Task: estimate the CCSD(T)//ωB97X-D3(BJ) result for the gas-phase dissociation GeMe3(vinyl) → GeMe3 + C2H3 (remark: not checked against measurements).
Answer: bond dissociation energy at 0 K 3.84 eV

Task: estimate the CCSD(T)//ωB97X-D3(BJ) result for the vapor-phase elimination of atomic Br from TeBr₄ to give TeBr₃ (remark: not checked against measurements).
Answer: bond dissociation energy at 0 K 1.80 eV

Task: estimate the r2SCAN-D4//ωB97X-D3(BJ) result for the vapor-phase elimination of atomic Cl from SiH₃Cl to give SiH₃ (remark: not checked against measurements).
Answer: bond dissociation energy at 0 K 4.52 eV

Q: What does B2GP-PLYP-D3(BJ)//ωB97X-D3(BJ) give for the gas-phase dissociation SnH2Cl2 → SnHCl2 + H (remark: not checked against measurements)?
A: The bond dissociation energy at 0 K is 2.95 eV.

Q: What does PBE0-D3(BJ)//ωB97X-D3(BJ) give for the gas-phase dissociation POBr3 → POBr2 + Br (remark: not checked against measurements)?
A: The bond dissociation energy at 0 K is 2.80 eV.

Task: estimate the B2GP-PLYP-D3(BJ)//ωB97X-D3(BJ) result for the gas-phase dissociation AlH3(OMe2) → AlH3 + Me2O (remark: not checked against measurements).
Answer: bond dissociation energy at 0 K 0.97 eV

Q: What does B2GP-PLYP-D3(BJ)//ωB97X-D3(BJ) give for the gas-phase dissociation TiCpF3 → TiF3 + Cp (remark: not checked against measurements)?
A: The bond dissociation energy at 0 K is 3.28 eV.

Task: estimate the ωB97M-V//ωB97X-D3(BJ) result for the gas-phase dissociation InH2(OMe) → InH(OMe) + H (remark: not checked against measurements).
Answer: bond dissociation energy at 0 K 2.99 eV

Task: estimate the B2GP-PLYP-D3(BJ)//ωB97X-D3(BJ) result for the gas-phase dissociation Zr(O)H → ZrH + O (remark: not checked against measurements; a ground state's spin is unsure).
Answer: bond dissociation energy at 0 K 8.16 eV

Task: estimate the ωB97M-V//ωB97X-D3(BJ) result for the gas-phase dissociation ZnHMe → ZnMe + H (remark: not checked against measurements).
Answer: bond dissociation energy at 0 K 3.41 eV

Q: What does PBE0-D3(BJ)//ωB97X-D3(BJ) give for the vapor-phase elimination of atomic Br from AlClBr to give AlCl (remark: not checked against measurements)?
A: The bond dissociation energy at 0 K is 2.47 eV.

Task: estimate the ωB97M-V//ωB97X-D3(BJ) result for the gas-phase dissociation Ta(NtBu)(NEtMe)2 → Ta(NEtMe)2 + NtBu (remark: not checked against measurements).
Answer: bond dissociation energy at 0 K 5.81 eV

Q: What does PBE0-D3(BJ)//ωB97X-D3(BJ) give for the reaction MgCl(g) → Mg(g) + Cl(g) (remark: not checked against measurements)?
A: The bond dissociation energy at 0 K is 3.30 eV.

Task: estimate the ωB97M-V//ωB97X-D3(BJ) result for the gas-phase dissociation MoCl3(NMe2) → MoCl2(NMe2) + Cl (remark: not checked against measurements).
Answer: bond dissociation energy at 0 K 3.38 eV

Task: estimate the ωB97M-V//ωB97X-D3(BJ) result for the vapor-phase elimination of atomic H from GaHCl₂ to give GaCl₂ (remark: not checked against measurements).
Answer: bond dissociation energy at 0 K 3.27 eV

Task: estimate the B2GP-PLYP-D3(BJ)//ωB97X-D3(BJ) result for the gas-phase dissociation SiMe2(SiH3) → SiMe(SiH3) + CH3 (remark: not checked against measurements).
Answer: bond dissociation energy at 0 K 2.85 eV

Q: What does PBE0-D3(BJ)//ωB97X-D3(BJ) give for the gas-phase dissociation Ru(allyl)Cl(CO) → Ru(allyl)Cl + CO (remark: not checked against measurements)?
A: The bond dissociation energy at 0 K is 2.09 eV.

Q: What does CCSD(T)//ωB97X-D3(BJ) give for the gas-phase dissociation InMe(OH)2 → InMe(OH) + OH (remark: not checked against measurements)?
A: The bond dissociation energy at 0 K is 3.81 eV.

Q: What does r2SCAN-D4//ωB97X-D3(BJ) give for the gas-phase dissociation ZnEt2(NMe3) → ZnEt(NMe3) + C2H5 (remark: not checked against measurements)?
A: The bond dissociation energy at 0 K is 2.63 eV.

Q: What does B2GP-PLYP-D3(BJ)//ωB97X-D3(BJ) give for the reaction Ag(CO)(g) → Ag(g) + CO(g) (remark: not checked against measurements)?
A: The bond dissociation energy at 0 K is 0.06 eV.

Q: What does ωB97M-V//ωB97X-D3(BJ) give for the gas-phase dissociation PMe2(NHMe) → PMe(NHMe) + CH3 (remark: not checked against measurements)?
A: The bond dissociation energy at 0 K is 2.97 eV.

Q: What does r2SCAN-D4//ωB97X-D3(BJ) give for the gas-phase dissociation SnMe3(OSiMe3) → SnMe3 + OSiMe3 (remark: not checked against measurements)?
A: The bond dissociation energy at 0 K is 4.10 eV.

Task: estimate the CCSD(T)//ωB97X-D3(BJ) result for the vapor-phase elimination of atomic O from NiOF to give NiF (remark: not checked against measurements; some of this molecule's thresholds have a large triples correction).
Answer: bond dissociation energy at 0 K 4.16 eV

Task: estimate the B2GP-PLYP-D3(BJ)//ωB97X-D3(BJ) result for the vapor-phase elimination of atomic O from POCl₂ to give PCl₂ (remark: not checked against measurements).
Answer: bond dissociation energy at 0 K 4.78 eV

Q: What does r2SCAN-D4//ωB97X-D3(BJ) give for the reaction Pd(O₂CH)₂(g) → Pd(O₂CH)(g) + O₂CH(g) (remark: not checked against measurements)?
A: The bond dissociation energy at 0 K is 3.47 eV.

Q: What does PBE0-D3(BJ)//ωB97X-D3(BJ) give for the gas-phase dissociation HfMe(NMe2) → Hf(NMe2) + CH3 (remark: not checked against measurements; the spin-orbit correction may lower a closed shell slightly too much)?
A: The bond dissociation energy at 0 K is 2.97 eV.

Q: What does ωB97M-V//ωB97X-D3(BJ) give for the gas-phase dissociation BiPh → Bi + Ph (remark: not checked against measurements)?
A: The bond dissociation energy at 0 K is 2.32 eV.

Task: estimate the ωB97M-V//ωB97X-D3(BJ) result for the gas-phase dissociation SiMe3(OMe) → SiMe2(OMe) + CH3 (remark: not checked against measurements).
Answer: bond dissociation energy at 0 K 4.06 eV

Q: What does ωB97M-V//ωB97X-D3(BJ) give for the gas-phase dissociation MoO2Cl2(py) → MoO2Cl(py) + Cl (py: pyridine) (remark: not checked against measurements)?
A: The bond dissociation energy at 0 K is 3.16 eV.

Task: estimate the ωB97M-V//ωB97X-D3(BJ) result for the gas-phase dissociation Cu(acac)(PF3) → Cu(PF3) + acac (acac: acetylacetonato) (remark: not checked against measurements).
Answer: bond dissociation energy at 0 K 4.48 eV

Task: estimate the ωB97M-V//ωB97X-D3(BJ) result for the gas-phase dissociation NiPr → iPr + N (parent molecule: isopropylnitrene) (remark: not checked against measurements).
Answer: bond dissociation energy at 0 K 3.14 eV

Task: estimate the CCSD(T)//ωB97X-D3(BJ) result for the vapor-phase elimination of atomic Cl from GeF₂Cl₂ to give GeF₂Cl (remark: not checked against measurements).
Answer: bond dissociation energy at 0 K 4.00 eV